Calculated properties

Q: What does DFT (r2SCAN) give for Pt2AgZn2 (P4/mbm)?
A: The interband ε2 (3 eV) is 8.8 and the interband ε2 (5 eV) is 5.1.

Q: What does DFT (r2SCAN) give for Zr6Pd7Ga16 (Fm-3m)?
A: The interband ε2 (3 eV) is 16 and the interband ε2 (5 eV) is 11.

Task: estimate the DFT (r2SCAN) result for Y2FeB10 (Pbam).
Answer: interband ε2 (0.5 eV) 8.1, interband ε2 (0.75 eV) 11, interband ε2 (1 eV) 11, interband ε2 (1.25 eV) 9.2, interband ε2 (1.5 eV) 7.9 and interband ε2 (2 eV) 11

Task: estimate the DFT (r2SCAN) result for Ag1 Ga2 Pt1 Sr1 (P4/nmm).
Answer: interband ε2 (0.5 eV) 74, interband ε2 (0.75 eV) 53, interband ε2 (1 eV) 37, interband ε2 (1.25 eV) 29, interband ε2 (1.5 eV) 21 and interband ε2 (2 eV) 13